Calculated properties

compound & system & functional & remark & result \\
\hline
chlorine-assisted abstraction CH$_{3}$OH* + Cl* → CH$_{3}$O* + HCl* on Mo(321) precovered with 7.2 Cl per nm² & 1.11 nm² surface supercell & optB88-vdW//rev-vdW-DF2 & the same calculation in rev-vdW-DF2 missed its lab check on clean surfaces' barriers; the barrier may be too high, as the path starts above the reactants' lowest state & E$_{act}$ vs. separately adsorbed reactants 1.06 eV; E$_{a}$,rev (from separately adsorbed products) 0.26 eV \\
oxygen vacancy with incorporated sulfur near the interface between amorphous HfO$_{2}$ and the amorphous InGaZnO$_{4}$ beneath it & 0.8 Å from interface 1 on the amorphous InGaZnO$_{4}$ side & TASK & one site in one model; a metastable level in HSE06; the passivant doesn't stay bonded at the defect; includes a wider rearrangement of the stack; an unsure charge correction; the same calculation in HSE06 missed its lab check & E(+6/+5) − E$_{V}$, with E$_{V}$ of amorphous InGaZnO$_{4}$ 1.27 eV \\